Calculated properties

According to RPBE on r2SCAN geometries, Zr on Ti's site at the top of the slip by 1/3[-12-10] on (10-10) in Ti (space group P63/mmc) (remark: not checked against measurements) has a segregation energy (on the site nearest the fault plane, negative if bound) of -0.224 eV.